- bare Cu(111) slab, reaction Cu(hfac)2 → Cu(hfac)* + hfac* (Cu(hfac)2 = bis(hexafluoroacetylacetonato)copper), 1.48 nm² cell: r2SCAN+rVV10 (remark: this method missed its lab check on barriers) TS energy relative to separated reactants -1.86 eV, highest energy barrier from a minimum lying on the path itself 0.15 eV
- the gas-phase dissociative ionization e⁻ + NHMe → NMe⁺ (rearranged) + H + 2 e⁻, parent molecule: methylaminyl radical: ωB97M-V//ωB97X-D3(BJ) (remark: not checked against measurements) 0 K thermochemical threshold energy 11.14 eV
- amorphous SiOCN with 11% H (modelled as Si40O40N18C10H14), one He atom, at one cell's bottleneck, in a ring of 11 Si, 2 C, 2 N and 7 O atoms, centred 2.25 Å from the nearest atom of the undisturbed glass, closest contact He to H 2.28 Å, at the transition state: r2SCAN+rVV10 (remark: the glass is a bond-switching model) harmonic wavenumber ν̃ of the highest-frequency guest mode in a rigid glass matrix 220 1/cm, ω_harm of the guest (2nd highest mode, fixed host) 180 1/cm
- Si(100)-(2×1), with one F on each dimer atom, F atom (bonded to Si of the surface; one of 2 alike) of reacted F2 (split into 2 × F (on Si)), coverage 0.85 per nm²: r2SCAN on r2SCAN+rVV10 geometries (remark: other products may be lower) net Bader charge of the fluorine atom in the ground state -0.83 e, net Bader charge of the core-ionized fluorine atom, core-hole charge included -0.03 e, gain in QTAIM electron population of the adsorbate due to the core hole (exaggerates the charge transfer) 0.21
- Ga2O3 (amorphous), O atom (bonded to 3 Ga; 3.18 Å from the defect) at an O vacancy (charge 0; the missing O was bonded to 3 Ga; nearest metals Ga at 1.7 Å, Ga at 1.9 Å, Ga at 3.1 Å, Ga at 3.2 Å and Ga at 3.7 Å): r2SCAN (remark: such values missed their lab check; a learned potential made the glass; includes a lasting rearrangement of the glass) ¹⁷O quadrupolar coupling constant C_Q 5.33 MHz, quadrupolar asymmetry 0.87
- m-O2Zr, interstitial H atom neighboring an interstitial H atom, charge +1, spin 1/2, about C1 symmetry, nucleus: Zr with 7 O at 2.07 to 2.27 Å, 3.25 Å from the atom with the most spin: PBEsol on HSE06 geometries (remark: not checked against measurements; this charge is never the stable one) ⁹¹Zr quadrupole coupling constant C_Q -16.6 MHz
- AlCu (C2/m, #12), single Cu self-diffusion hop by the vacancy mechanism, 2.62 Å jump with fractional vector 0.13, -0.5, -0.01, from the 4i Cu site whose nearest neighbor is Al at 2.38 Å to the 4i Cu site whose nearest neighbor is Al at 2.49 Å, cell with β = 125°: RPBE (remark: not checked against measurements) migration barrier 1.14 eV, reverse migration barrier 1.00 eV
- amorphous In-Ga-O with In:Ga = 3:1, In atom (bonded to 5 O; 3.76 Å from the defect) at an O vacancy holding one H (charge -1; as H on metal; the missing O was bonded to 3 In and 1 Ga; nearest metals In at 2.0 Å, Ga at 2.1 Å, In at 2.5 Å, In at 3.3 Å and In at 3.6 Å): r2SCAN (remark: such values missed their lab check, which had only other elements; a learned potential made the glass; it may ionize in a larger cell; metals trap two of the electrons, and in HSE06 such forms are almost never as stable as charge +1; includes a lasting rearrangement of the glass) nuclear quadrupole interaction constant C_Q(¹¹⁵In) 285 MHz, quadrupolar asymmetry 0.41
- amorphous Al2O3, reaction Al-O + H2O → Al-OH + H-O of one molecule with one Al-O bond, lowest found in a search over such bonds: r2SCAN on r2SCAN+rVV10 geometries (remark: barely checked against measurements; a learned potential made the glass; probably about 0.2 eV too low, to judge by coupled cluster on molecules; the search is unsure in glasses with a metal; includes a lasting rearrangement of the glass) transition-state energy relative to the gas-phase molecule and pristine glass -0.67 eV
- the reaction C2H5* → CH3CH* + H* on Si-terminated C49-TiSi2(021) (axes a < c < b): harmonic transition-state theory on optB88-vdW//rev-vdW-DF2 (remark: the same calculation in rev-vdW-DF2 missed its lab check on barriers) base-10 logarithm of the forward reaction rate constant in s⁻¹ at 200 °C 4.0, base-10 logarithm of the forward reaction rate constant in s⁻¹ at 300 °C 5.5, base-10 logarithm of the forward reaction rate constant in s⁻¹ at 400 °C 6.6, log10 of the reverse rate constant in s⁻¹ at 300 °C, per site at unit coverages 8.7
- bare Ru(0001) slab, bis(ethylcyclopentadienyl)ruthenium adsorbed on a full inhibitor layer of methanethiol (bound by MeSH → CH3S* + ½ H2; 6.3 per nm²), 1.57 nm² cell: r2SCAN+rVV10 shortest distance from the molecule's H to an inhibitor's S 2.71 angstrom, z(Ru, precursor) − z(top heavy atom, undisturbed layer) 3.2 angstrom, net Bader charge on the adsorbed molecule 0.01 e
- a-InGaZnO4 at a low density of 4.75 g/cm³, O atom (bonded to 2 In, 1 Ga and 1 Zn; 3.25 Å from the defect) at an O vacancy (charge +2; the missing O was bonded to 2 In and 1 Ga; nearest metals Ga at 2.0 Å, In at 2.4 Å, Zn at 2.8 Å, Ga at 2.8 Å and In at 2.8 Å): r2SCAN (remark: not checked against measurements; a learned potential made the glass; includes a lasting rearrangement of the glass; without the cell's charged background, about 0.2 eV higher per unit of positive charge; with the core hole its sign may differ) initial-state O 1s core-level shift (CLS) from the mean O binding energy in the defect-free film 0.57 eV, O 1s binding energy shift in the initial-state approximation, relative to the same atom without the defect 0.28 eV
- elementary step CH3CH2CH2CH2* → CH3CH2CH2CH* + H* at the Al/Ir-terminated (110) surface of IrAl: harmonic transition-state theory on rev-vdW-DF2 (remark: this method missed its lab check on barriers) base-10 logarithm of the forward reaction rate constant in s⁻¹ at 200 °C 8.1, base-10 logarithm of the forward reaction rate constant in s⁻¹ at 300 °C 9.1, base-10 logarithm of the forward reaction rate constant in s⁻¹ at 400 °C 9.7, log10 of the reverse rate constant in s⁻¹ at 300 °C, per site at unit coverages 7.7
- gas-phase dissociation phenol → OPh + H: CCSD(T)//ωB97X-D3(BJ) (remark: not checked against measurements) bond strength (BDE, 0 K) 3.73 eV
- free pair of neutral xenon and mercury atoms, lowest electronic state found, relative to the separate atoms: scalar-relativistic LDA (remark: not checked against measurements) two-body interaction energy at 1.5 Å separation 46.17 eV, two-body interaction energy at 1.6 Å separation 31.73 eV, two-body interaction energy at 1.8 Å separation 15.34 eV, two-body interaction energy at 2 Å separation 7.614 eV, two-body interaction energy at 2.2 Å separation 3.845 eV, two-body interaction energy at 2.4 Å separation 1.935 eV
- Mo(110) with half a monolayer of O adsorbed at three-fold hollows in a (2×1) pattern, Zr atom (in C9H17N2Zr; bonded to 2 N and 5 C, and to 2 O of the surface) of reacted ZrCp(NMe2)3 (split into C9H17N2Zr (on Mo and O) and C2H6N (on Mo)), coverage 0.89 per nm²: r2SCAN on r2SCAN+rVV10 geometries (remark: other products may be lower) net Bader charge of the zirconium atom in the ground state 2.34 e, net Bader charge of the core-ionized zirconium atom, core-hole charge included 2.08 e, gain in QTAIM electron population of the adsorbate due to the core hole (exaggerates the charge transfer) 0.93
- amorphous In-Ga-O with In:Ga = 1:5, In atom (neighbours O at 2.08, 2.10, 2.27 and 2.46 Å; H at 2.19 Å; nearest metal Ga at 2.67 Å; 1.89 Å from the defect) at an O vacancy holding one H (charge 0; as H on metal; the missing O was bonded to 1 In and 2 Ga; nearest metals In at 1.9 Å, Ga at 2.0 Å, Ga at 2.3 Å, Ga at 3.2 Å and Ga at 3.6 Å): r2SCAN (remark: not checked against measurements; a learned potential made the glass; this method's Ga and In couplings were 30 to 70% too small in two measured radicals; the isotropic part lacks core polarization; this form is never the stable one in HSE06) isotropic part of the ¹¹⁵In hyperfine tensor 2486 MHz, ¹¹⁵In hyperfine interaction along the principal axis of weakest coupling 2412 MHz, ¹¹⁵In HFCC (intermediate-magnitude principal component) 2414 MHz, ¹¹⁵In hyperfine coupling tensor principal component (largest in magnitude) 2632 MHz
- Al2Cu (I4/mcm, #140), freestanding 1.41 nm (110) film, 13 atomic layers, both faces Al-terminated and cut 1.35 Å above the next Al layer, 300 K, current along [001]: RPBE on rescaled r2SCAN geometries (remark: not checked against measurements) conductance per unit width in the ballistic limit 13.6 G₀/nm, conductance per unit cross-section in the ballistic limit 0.733 ×10¹⁵ S/m², conductance per unit cross section relative to bulk in the ballistic limit 0.649, conductivity normalised by its bulk value at the same constant τ 0.487
- O-O dimer formed by self-trapped holes (peroxide, defect charge +2) in an amorphous oxide with cation ratio In:Ga:Zn = 3:1:2, on atoms within a few Å of an O site at the top of the valence band, originally bonded to Zn at 1.93 Å, Zn at 1.95 Å, Zn at 2.12 Å, In at 2.22 Å: HSE06 (remark: a learned potential made the glass; not checked against measurements, and a related check on crystals missed; one site in one model) (2+/0) thermodynamic transition level below the conduction band edge 1.35 eV, (2+/0) thermodynamic transition level above the valence band edge 0.84 eV
- vacancy-compensated Bi-doped Pca2₁ HfO2, Bi on 6.25% of cation sites and vacancies on 1.56% of O sites, stress-free, one quasi-random Hf30Bi2O63 cell, uniform polarization reversal through the tetragonal structure: HSE06 on r2SCAN+rVV10 geometries (remark: not checked against measurements; the tetragonal structure is distorted) barrier height for polarization switching 80.5 meV per formula unit
- scission of the Si-N bond of Si(NH2)F2-NHSiH3 (a Si3N4 model cluster) by HF2⁻ in aqueous solution, 3 further explicit waters, etchant at 1 mol/L, associative path: ωB97M-V/SMD//B3LYP-D4 (remark: this method missed its lab check; no saddle was found, so a constrained structure stands in for it) ΔG‡ for Si-N bond cleavage via TS3 measured from the separated reactants at 25 °C 16.2 kJ/mol
- Al5W (P6322, #182): rev-vdW-DF2 nearest-neighbour Al-Al distance 2.746 angstrom, shortest aluminum-tungsten distance 2.746 angstrom
- amorphous In-Zn-O with In:Zn = 1:3, O atom (bonded to 2 In and 2 Zn; 3.57 Å from the defect) at an O vacancy (charge +2; the missing O was bonded to 1 In and 4 Zn; nearest metals Zn at 2.0 Å, Zn at 2.0 Å, In at 2.3 Å, Zn at 2.8 Å and Zn at 2.9 Å): HSE06 on r2SCAN geometries (remark: such values missed their lab check; a learned potential made the glass) ¹⁷O quadrupolar coupling constant C_Q -1.63 MHz
- Si DB with three O nearest neighbours near the Si(001)/SiO2 interface (model #2), 2.6 Å into the amorphous SiO2 from interface 1, total charge +1, reaction: Si-H + H on an anion → bare Si + H2: r2SCAN (remark: one path at one site in one model; the reactants have a lower arrangement; only H's modes are counted; the same calculation in HSE06 missed its lab check) change in forward barrier height due to zero-point energy, for hydrogen -0.159 eV, forward-barrier shift from zero-point motion with deuterium -0.113 eV, zero-point shift of the backward barrier, protium -0.026 eV, ΔZPE of the reverse barrier with deuterium -0.018 eV, reaction-energy shift from zero-point motion for ¹H -0.133 eV, zero-point energy contribution to ΔE of reaction, with deuterium -0.094 eV